DFT results

At the DFT (PBEsol) level, a neutral H interstitial in Hf3VC2As2 [P3m1] (32-atom cell, from the pure elements) shows a formation energy of 0.34 eV.
According to PET-OMAD-S (machine-learned potential), PdPtZrMg [F-43m, No. 216] has a bulk modulus of 141 GPa.